DFT results

compound  case  method  remark  ratio of reverse rate constants for H and D, kr(H)/kr(D), at 125 °C  ratio of reverse rate constants for H and D, kr(H)/kr(D), at 400 °C
interface between Si₄O₅N₂ and Si(001)  Si dangling bond (backed by three Si, a centre of the Pb family) near the interface, 0.9 Å into the Si from interface 1, total charge 0, reaction: Si• + H2 → Si-H + H  r2SCAN + harmonic transition-state theory  one path at one site in one model; the released atom ends up bonded, not free; only H's modes are counted; no tunnelling; the same calculation in HSE06 missed its lab check  3.0  2.0
O-vacancy defect near the interface of an amorphous HfO₂ film on amorphous In₂O₃  1.6 Å into the amorphous In2O3 from interface 2, total charge 0, reaction: the O vacancy + H2 → 2 H on its cations  r2SCAN + harmonic transition-state theory  one path at one site in one model; may include a change elsewhere in the stack; only H's modes are counted; no tunnelling; not checked against measurements  2.3  1.7
O monovacancy close to the am-Al₂O₃/beta-Ga₂O₃(2̄01) heterointerface  1.4 Å into the amorphous Al2O3 from interface 1, total charge +1, reaction: H in the O vacancy → the vacancy + H on a nearby anion  r2SCAN + harmonic transition-state theory  one path at one site in one model; the products have a lower arrangement; only H's modes are counted; no tunnelling; not checked against measurements  5.0  2.7
N-vacancy defect near the interface between Al₂O₃ and Al₀.₂₅Ga₀.₇₅N(0001)  4.0 Å into the Al0.25Ga0.75N from interface 1, the Ga face, (0001), of Al0.25Ga0.75N against Al2O3, total charge +2, reaction: H in the N vacancy → the vacancy + H on a nearby anion  r2SCAN + harmonic transition-state theory  one path at one site in one model; the products have a lower arrangement; only H's modes are counted; no tunnelling; not checked against measurements  3.9  2.4
non-defect In-O bond near the interface of a-InGaZnO₄ covered by a-Al₂O₃  3.3 Å into the amorphous InGaZnO4 from interface 2, total charge 0, reaction: In-O + HF → In-F + H-O  r2SCAN + harmonic transition-state theory  one path at one site in one model; more than one step, with one saddle converged; only H's modes are counted; no tunnelling; not checked against measurements  1.2  1.2
Si dangling bond with three Si back-bonds in the near-interface region of Si(001) covered by Si₂N₂O  1.0 Å into the Si from interface 2, total charge +1, reaction: Si-H + H in a bond of the channel → bare Si + H2  r2SCAN + harmonic transition-state theory  one path at one site in one model; the H2 is bound to the site; only H's modes are counted; no tunnelling; the same calculation in HSE06 missed its lab check  2.4  2.0
a C dangling bond (backed by three Si) near the interface of Al2O3 on 4H-SiC(0001)  1.0 Å into the 4H-SiC from interface 2, the C face, (000-1), of 4H-SiC against Al2O3, total charge +1, reaction: C-H → bare C + H in a nearby bond  r2SCAN + harmonic transition-state theory  one path at one site in one model; the products have a lower arrangement; only H's modes are counted; no tunnelling; the same calculation in HSE06 missed its lab check  3.5  2.2
Si_3≡Si• centre near the interface of SiO₂ on Si₀.₇₅Ge₀.₂₅(001) strained to Si  0.8 Å into the Si0.75Ge0.25 from interface 2, total charge 0, reaction: Si-H → bare Si + H in a nearby bond  r2SCAN + harmonic transition-state theory  one path at one site in one model; the products have a lower arrangement; only H's modes are counted; no tunnelling; the same calculation in HSE06 missed its lab check  1.7  1.5
O-vacancy defect near the interface of an amorphous HfO₂ film on amorphous Al₂O₃  0.9 Å into the amorphous Al2O3 from interface 1, total charge +2, reaction: H in the O vacancy + H on a nearby anion → the vacancy + H2  r2SCAN + harmonic transition-state theory  one path at one site in one model; only H's modes are counted, with one too many at the saddle; no tunnelling; not checked against measurements  0.9  1.1
a Ga dangling bond (backed by three N) near the interface of Al2SiO5 on GaN(0001)  0.9 Å into the GaN from interface 1, the Ga face, (0001), of GaN against Al2SiO5, total charge +1, reaction: Ga-H + H on an anion → bare Ga + H2  r2SCAN + harmonic transition-state theory  one path at one site in one model; only H's modes are counted, with one too many at the saddle; no tunnelling; not checked against measurements  1.3  1.3
C dangling bond (backed by three Si, a C adatom over a second-layer C) near the interface of nitrided SiO2 on the polar faces of 4H-SiC  0.5 Å into the amorphous SiO2 from interface 1, the Si face, (0001), of 4H-SiC against nitrided SiO2, total charge +1, reaction: C-H + H on an anion → bare C + H2  r2SCAN + harmonic transition-state theory  one path at one site in one model; the bonds that change differ from those named; an end point may not be fully relaxed; more than one step, with one saddle converged; only H's modes are counted; no tunnelling; the same calculation in HSE06 missed its lab check  1.8  1.7
AsGaIn≡As• defect near the interface of Al₂O₃ on As-ended In₀.₅Ga₀.₅As(001)  1.3 Å into the In0.5Ga0.5As from interface 1, the upper As-terminated (001) face of In0.5Ga0.5As against Al2O3, total charge +1, reaction: As-H + H in a bond of the channel → bare As + H2  r2SCAN + harmonic transition-state theory  one path at one site in one model; the bonds that change differ from those named; a lower spin state wasn't relaxed; only H's modes are counted; no tunnelling; not checked against measurements  3.9  2.7